* Ta5N6(0001) on CaPtF6(01-12): r²SCAN+rVV10 shortest distance across 1.99 Å, interface dipole -1.62 eV
* Ge/Si0.46875Ge0.40625Sn0.125 heterostructure on a (001) Ge substrate: HSE06 with spin–orbit coupling electron barrier from the first layer into the second -0.122 eV, hole barrier from the first layer into the second 0.196 eV, calculated first layer's gap 0.716 eV, calculated second layer's gap 0.790 eV
* cubic ZnS(110)/MgSiAs2(100) heterojunction: r²SCAN+rVV10 with HSE06 band edges valence offset (film less substrate) -1.12 eV, conduction offset (film less substrate) 0.53 eV
* film of Pt(111) on α-MoB-type MoB(110): r²SCAN+rVV10 spacing 1.55 Å
* amorphous B0.8Mg0.2O1.2N0.13–GaN interface: r2SCAN (remark: a learned potential made the glass) insulator density 1.945 g/cm³, insulator's optical permittivity 2.246
* Ni2Si(001)/BaBiO3(111) interface: r²SCAN+rVV10 with HSE06 band edges (remark: this method failed a lab check: a barrier's change between two metals on one substrate) electron barrier 0.06 eV, hole barrier 0.53 eV
* ScAlN2(100) [wurtzite (11-20)] on MgMoN2(0001): r²SCAN+rVV10 work of separation 2.82 J/m², shortest distance across 1.95 Å, interface dipole -0.74 eV
* Pd3Sn on CdTe(001): r²SCAN with HSE06 band edges (remark: this method failed its lab check) electron barrier 0.45 eV, hole barrier 0.80 eV
* film of Rh(111) on rutile-type ZnF2(110): r²SCAN+rVV10 (remark: this method failed a lab check: a work of adhesion's change between two substrates) work of separation 0.82 J/m², work of adhesion (at most twice the metal's surface energy) 0.82 J/m², contact angle 134 degrees
* Cu on amorphous Al2O3: r2SCAN (remark: a learned potential made the glass; this method failed a lab check: effective work function on HfO₂) effective work function 4.113 eV
* W(110) on Ga2O3(100) (β-gallia structure): r²SCAN+rVV10 spacing 1.85 Å
* CdAs2(100) on In4Sn3O12(001): r²SCAN+rVV10 work of separation 1.06 J/m², shortest distance across 1.82 Å, interface dipole -1.25 eV
* Cu(100) on Ra(100): r²SCAN+rVV10 work of separation 1.25 J/m², shortest distance across 2.97 Å, contact potential 2.18 eV
* BP(110)/HfS2(0001) heterojunction: r²SCAN+rVV10 with HSE06 band edges valence offset (film less substrate) 0.83 eV, conduction offset (film less substrate) 0.94 eV
* crystalline Hf3TaC4 on amorphous Al2O3, with 7 O/nm² at the interface: r2SCAN (remark: a learned potential made the glass) work function of the parted electrode 4.828 eV
* BAs(110)/Pb2O3(10-1) heterojunction: r²SCAN+rVV10 with HSE06 band edges valence offset (film less substrate) 1.13 eV, conduction offset (film less substrate) 0.90 eV
* cubic GeTe(110)/Si2CN4(100) heterojunction: r²SCAN+rVV10 with HSE06 band edges valence offset (film less substrate) 2.29 eV, conduction offset (film less substrate) -3.20 eV
* CaZrO3/PbSn0.75Hf0.25O3 heterostructure on a (001) La0.5Bi0.5ScO3 substrate: a dielectric-dependent hybrid with spin–orbit coupling hole barrier from the first layer into the second -0.818 eV, calculated first layer's gap 6.110 eV, calculated second layer's gap 3.443 eV
* film of CuZn(110) on rock salt-type MgO(110): r²SCAN+rVV10 spacing 2.23 Å
* Cr2AlC(10-10) on Ba2ZnO3(010): r²SCAN+rVV10 shortest distance across 1.81 Å, interface dipole 3.90 eV
* trigonal SiO2(01-11)/MgV2O6(001) heterojunction: r²SCAN+rVV10 with HSE06 band edges valence offset (film less substrate) -0.34 eV, conduction offset (film less substrate) 3.54 eV
* HfB2 contact on AlGaN2(10-10): r²SCAN with HSE06 band edges (remark: this method failed its lab check) electron barrier 1.33 eV, hole barrier 2.86 eV
* Er3Si5(0001)/Si(111) contact with C dopant atoms on interfacial Si sites, 0.65×10¹⁴ per cm²: r2SCAN (remark: another sort of site lies lower; an idealized interface; this method failed its lab check) segregation energy (from the interior of Si) -0.07 eV, segregation energy (from the interior of Er3Si5) -0.64 eV, shift of the electron barrier (doped less clean) 0.02 eV
* P-6m2 LiPd(0001) on Pnma YAlO3(001): r²SCAN+rVV10 with HSE06 band edges (remark: this method failed a lab check: a barrier's change between two metals on one substrate) electron barrier 2.39 eV, hole barrier 4.97 eV